First-principles data

We ran r2SCAN meta-GGA on interstitial B at the coincidence interface of tetragonal MoSi2(110) with bcc Ta(110) (energetically most stable site, one solute per 1.06 nm², matched 3:7 in surface cells, 24.7° rotated, Ta at 1.4% and -3.1% strain) (remark: an idealized interface, with no sites tried inside the Ta) and found that its shortest B-Si distance from the solute is 1.96 Å, its shortest B-Ta distance from the solute is 2.26 Å, its shortest B-Mo distance from the solute is 2.51 Å, its Bader charge of the B solute is -2.12 e and its Voronoi volume of the B solute is 9.9 Å³.